{"formula": "rhombohedral O2Ti3", "sg": "R-3c, #167", "case": "(10-11)-oriented surface, film thickness 8.4 Å", "xc": "PBE+D2", "remark": "doubtful: it includes the strain energy of another functional's geometry", "surface energy σ [J m-2]": 2.11}
{"formula": "alpha-quartz GeO2", "case": "(0001)-oriented surface, film thickness 7.6 Å", "xc": "HSE06@PBE", "theoretical E_gap [eV]": 4.55, "experimental value": "bulk GeO2 (hexagonal, quartz type, P3121): band gap 6.6 eV"}